{"formula": "diamond cubic silicon", "case": "potassium in an interstitial position (K_i), 1×10²⁰ cm⁻³ of defects in the +1 charge state, neglecting phonon-carrier scattering", "xc": "HSE06 (partly with r2SCAN force constants) + T-matrix and Boltzmann transport", "remark": "the same calculation in r2SCAN missed its lab check on dopants that give free carriers", "mean phonon-defect scattering rate (1 THz) [ns⁻¹]": 0.10, "mean phonon-defect scattering rate (1.5 THz) [ns⁻¹]": 0.58, "mean phonon-defect scattering rate (2 THz) [ns⁻¹]": 2.3, "mean phonon-defect scattering rate (3 THz) [ns⁻¹]": 26, "mean phonon-defect scattering rate (4 THz) [ns⁻¹]": 100, "mean phonon-defect scattering rate (6 THz) [ns⁻¹]": 200}
{"formula": "ZnInGaO4", "sg": "R3m", "case": "F on O's site, ordered model, (1 Ga + 3 Zn)-coordinated O site, charge +1, no free-carrier scattering, 1e20 defects/cm³", "xc": "r2SCAN + T-matrix and Boltzmann transport", "remark": "this method missed its lab check on dopants that give free carriers; the defect's scattering is probably a little low; the real, disordered material conducts heat much less well", "mean phonon-defect scattering rate (0.5 THz) [ns⁻¹]": 0.013, "mean phonon-defect scattering rate (1 THz) [ns⁻¹]": 0.29, "mean phonon-defect scattering rate (1.5 THz) [ns⁻¹]": 2.9, "mean phonon-defect scattering rate (2 THz) [ns⁻¹]": 45, "mean phonon-defect scattering rate (3 THz) [ns⁻¹]": 34, "mean phonon-defect scattering rate (4 THz) [ns⁻¹]": 39}
{"formula": "4H-silicon carbide", "sg": "P6_3mc", "case": "selenium substitutional on carbon (Se_C), polytype 4H, site C_h, q = +2, N_def = 1E20 cm^-3, carrier scattering excluded", "xc": "PBEsol (partly with r2SCAN force constants) + T-matrix and Boltzmann transport", "remark": "the same calculation in r2SCAN missed its lab check on dopants that give free carriers; the defect's scattering is probably a little low", "mean phonon-defect scattering rate (2 THz) [ns⁻¹]": 0.71, "mean phonon-defect scattering rate (3 THz) [ns⁻¹]": 5.9, "mean phonon-defect scattering rate (4 THz) [ns⁻¹]": 56, "mean phonon-defect scattering rate (6 THz) [ns⁻¹]": 160, "mean phonon-defect scattering rate (8 THz) [ns⁻¹]": 98, "mean phonon-defect scattering rate (12 THz) [ns⁻¹]": 110}
{"formula": "zinc-blende aluminum arsenide", "sg": "F-43m", "case": "magnesium substitutional on aluminum (Mg_Al), 1×10²⁰ cm⁻³ of defects in the -1 charge state, neglecting phonon-carrier scattering", "xc": "HSE06 (partly with r2SCAN force constants) + T-matrix and Boltzmann transport", "remark": "the same calculation in r2SCAN missed its lab check on dopants that give free carriers; the defect's scattering is probably a little low", "mean phonon-defect scattering rate (0.5 THz) [ns⁻¹]": 0.0091, "mean phonon-defect scattering rate (1 THz) [ns⁻¹]": 0.16, "mean phonon-defect scattering rate (1.5 THz) [ns⁻¹]": 1.1, "mean phonon-defect scattering rate (2 THz) [ns⁻¹]": 9.8, "mean phonon-defect scattering rate (3 THz) [ns⁻¹]": 57, "mean phonon-defect scattering rate (4 THz) [ns⁻¹]": 32}
{"formula": "cubic diamond (carbon)", "case": "magnesium in an interstitial position (Mg_i), neutral, defect concentration 1 × 10²⁰ cm⁻³", "xc": "r2SCAN + T-matrix and Boltzmann transport", "remark": "this method missed its lab check", "mean phonon-defect scattering rate (4 THz) [ns⁻¹]": 2.2, "mean phonon-defect scattering rate (6 THz) [ns⁻¹]": 23, "mean phonon-defect scattering rate (8 THz) [ns⁻¹]": 300, "mean phonon-defect scattering rate (12 THz) [ns⁻¹]": 280, "mean phonon-defect scattering rate (16 THz) [ns⁻¹]": 240, "mean phonon-defect scattering rate (24 THz) [ns⁻¹]": 200}
{"formula": "α-Al2O3", "sg": "R-3c", "case": "Ag on Al's site, charge -2, Ag relaxed off the site, no free-carrier scattering, 1e20 defects/cm³", "xc": "r2SCAN + T-matrix and Boltzmann transport", "remark": "this method missed its lab check on dopants that give free carriers; the defect's scattering is probably a little low", "mean phonon-defect scattering rate (2 THz) [ns⁻¹]": 4.1, "mean phonon-defect scattering rate (3 THz) [ns⁻¹]": 110, "mean phonon-defect scattering rate (4 THz) [ns⁻¹]": 370, "mean phonon-defect scattering rate (6 THz) [ns⁻¹]": 110, "mean phonon-defect scattering rate (8 THz) [ns⁻¹]": 170, "mean phonon-defect scattering rate (12 THz) [ns⁻¹]": 220}
{"formula": "zinc-blende indium phosphide", "case": "silicon substitutional on indium (Si_In), 1×10²⁰ cm⁻³ of defects in the +1 charge state, neglecting phonon-carrier scattering", "xc": "PBEsol (partly with r2SCAN force constants) + T-matrix and Boltzmann transport", "remark": "the same calculation in r2SCAN missed its lab check on dopants that give free carriers; the defect's scattering is probably a little low", "mean phonon-defect scattering rate (0.5 THz) [ns⁻¹]": 0.051, "mean phonon-defect scattering rate (1 THz) [ns⁻¹]": 1.2, "mean phonon-defect scattering rate (1.5 THz) [ns⁻¹]": 11, "mean phonon-defect scattering rate (2 THz) [ns⁻¹]": 39, "mean phonon-defect scattering rate (3 THz) [ns⁻¹]": 230}
{"formula": "diamond-cubic germanium", "sg": "Fd-3m", "case": "phosphorus in an interstitial position (P_i), 1×10²⁰ cm⁻³ of defects in the +1 charge state, neglecting phonon-carrier scattering", "xc": "r2SCAN + T-matrix and Boltzmann transport", "remark": "this method missed its lab check on dopants that give free carriers", "mean phonon-defect scattering rate (0.5 THz) [ns⁻¹]": 1.4, "mean phonon-defect scattering rate (1 THz) [ns⁻¹]": 180, "mean phonon-defect scattering rate (1.5 THz) [ns⁻¹]": 58, "mean phonon-defect scattering rate (2 THz) [ns⁻¹]": 88, "mean phonon-defect scattering rate (3 THz) [ns⁻¹]": 73, "mean phonon-defect scattering rate (4 THz) [ns⁻¹]": 62}
{"formula": "2H-aluminum nitride", "case": "carbon substitutional on aluminum (C_Al), 1×10²⁰ cm⁻³ of defects in the +1 charge state, neglecting phonon-carrier scattering", "xc": "HSE06 (partly with r2SCAN force constants) + T-matrix and Boltzmann transport", "remark": "the same calculation in r2SCAN missed its lab check on dopants that give free carriers; the defect's scattering is probably a little low", "mean phonon-defect scattering rate (2 THz) [ns⁻¹]": 0.082, "mean phonon-defect scattering rate (3 THz) [ns⁻¹]": 0.53, "mean phonon-defect scattering rate (4 THz) [ns⁻¹]": 2.2, "mean phonon-defect scattering rate (6 THz) [ns⁻¹]": 16, "mean phonon-defect scattering rate (8 THz) [ns⁻¹]": 72, "mean phonon-defect scattering rate (12 THz) [ns⁻¹]": 130}
{"formula": "wurtzite zinc oxide", "case": "antimony substitutional on zinc (Sb_Zn), 1×10²⁰ cm⁻³ of defects in the +3 charge state, neglecting phonon-carrier scattering", "xc": "PBEsol (partly with r2SCAN force constants) + T-matrix and Boltzmann transport", "remark": "the same calculation in r2SCAN missed its lab check on dopants that give free carriers; the defect's scattering is probably a little low; the change in the bonds probably reaches beyond the atoms calculated", "mean phonon-defect scattering rate (1.5 THz) [ns⁻¹]": 100, "mean phonon-defect scattering rate (2 THz) [ns⁻¹]": 29, "mean phonon-defect scattering rate (3 THz) [ns⁻¹]": 99, "mean phonon-defect scattering rate (4 THz) [ns⁻¹]": 80}
{"formula": "wurtzite GaN", "sg": "P63mc", "case": "Li on Ga's site, charge -2, no free-carrier scattering, 1e20 defects/cm³", "xc": "HSE06 (partly with r2SCAN force constants) + T-matrix and Boltzmann transport", "remark": "the same calculation in r2SCAN missed its lab check on dopants that give free carriers; the defect's scattering is probably a little low", "mean phonon-defect scattering rate (1 THz) [ns⁻¹]": 0.086, "mean phonon-defect scattering rate (1.5 THz) [ns⁻¹]": 0.42, "mean phonon-defect scattering rate (2 THz) [ns⁻¹]": 1.3, "mean phonon-defect scattering rate (3 THz) [ns⁻¹]": 6.4, "mean phonon-defect scattering rate (4 THz) [ns⁻¹]": 25, "mean phonon-defect scattering rate (6 THz) [ns⁻¹]": 65}
{"formula": "BN", "sg": "F-43m", "case": "Sb on B's site, charge +1, 1 unpaired electron, no free-carrier scattering, 1e20 defects/cm³", "xc": "r2SCAN + T-matrix and Boltzmann transport", "remark": "this method missed its lab check on dopants that give free carriers; the defect's scattering is probably a little low; leaves out scattering by the defect's spin or reorientation", "mean phonon-defect scattering rate (3 THz) [ns⁻¹]": 4.4, "mean phonon-defect scattering rate (4 THz) [ns⁻¹]": 35, "mean phonon-defect scattering rate (6 THz) [ns⁻¹]": 610, "mean phonon-defect scattering rate (8 THz) [ns⁻¹]": 97, "mean phonon-defect scattering rate (12 THz) [ns⁻¹]": 100, "mean phonon-defect scattering rate (16 THz) [ns⁻¹]": 140}
{"formula": "cubic gallium arsenide", "case": "carbon substitutional on gallium (C_Ga), 1×10²⁰ cm⁻³ of defects in the -1 charge state, neglecting phonon-carrier scattering", "xc": "PBEsol (partly with r2SCAN force constants) + T-matrix and Boltzmann transport", "remark": "the same calculation in r2SCAN missed its lab check on dopants that give free carriers; the defect's scattering is probably a little low; from a small supercell, whose images affect the defect strongly; the force constants are rough", "mean phonon-defect scattering rate (0.5 THz) [ns⁻¹]": 0.078, "mean phonon-defect scattering rate (1 THz) [ns⁻¹]": 1.6, "mean phonon-defect scattering rate (1.5 THz) [ns⁻¹]": 13, "mean phonon-defect scattering rate (2 THz) [ns⁻¹]": 34, "mean phonon-defect scattering rate (3 THz) [ns⁻¹]": 50, "mean phonon-defect scattering rate (4 THz) [ns⁻¹]": 22}
{"formula": "α-Ga2O3", "sg": "R-3c", "case": "Al on Ga's site, neutral, 1e20 defects/cm³", "xc": "r2SCAN + T-matrix and Boltzmann transport", "remark": "this method missed its lab check", "mean phonon-defect scattering rate (1.5 THz) [ns⁻¹]": 0.11, "mean phonon-defect scattering rate (2 THz) [ns⁻¹]": 0.38, "mean phonon-defect scattering rate (3 THz) [ns⁻¹]": 2.6, "mean phonon-defect scattering rate (4 THz) [ns⁻¹]": 15, "mean phonon-defect scattering rate (6 THz) [ns⁻¹]": 48, "mean phonon-defect scattering rate (8 THz) [ns⁻¹]": 53}
{"formula": "MgO", "sg": "Fm-3m", "case": "N on O's site, charge -1, no free-carrier scattering, 1e20 defects/cm³", "xc": "PBEsol (partly with r2SCAN force constants) + T-matrix and Boltzmann transport", "remark": "the same calculation in r2SCAN missed its lab check on dopants that give free carriers; the defect's scattering is probably a little low", "mean phonon-defect scattering rate (2 THz) [ns⁻¹]": 0.0059, "mean phonon-defect scattering rate (3 THz) [ns⁻¹]": 0.11, "mean phonon-defect scattering rate (4 THz) [ns⁻¹]": 0.65, "mean phonon-defect scattering rate (6 THz) [ns⁻¹]": 6.5, "mean phonon-defect scattering rate (8 THz) [ns⁻¹]": 34, "mean phonon-defect scattering rate (12 THz) [ns⁻¹]": 74}
{"formula": "bixbyite indium(III) oxide", "sg": "Ia-3", "case": "fluorine substitutional on oxygen (F_O), 1×10²⁰ cm⁻³ of defects in the +1 charge state, neglecting phonon-carrier scattering", "xc": "PBEsol (partly with r2SCAN force constants) + T-matrix and Boltzmann transport", "remark": "the same calculation in r2SCAN missed its lab check on dopants that give free carriers; the defect's scattering is probably a little low; the change in the bonds probably reaches beyond the atoms calculated", "mean phonon-defect scattering rate (0.5 THz) [ns⁻¹]": 0.0042, "mean phonon-defect scattering rate (1 THz) [ns⁻¹]": 0.078, "mean phonon-defect scattering rate (1.5 THz) [ns⁻¹]": 0.47, "mean phonon-defect scattering rate (2 THz) [ns⁻¹]": 1.9, "mean phonon-defect scattering rate (3 THz) [ns⁻¹]": 13, "mean phonon-defect scattering rate (4 THz) [ns⁻¹]": 17}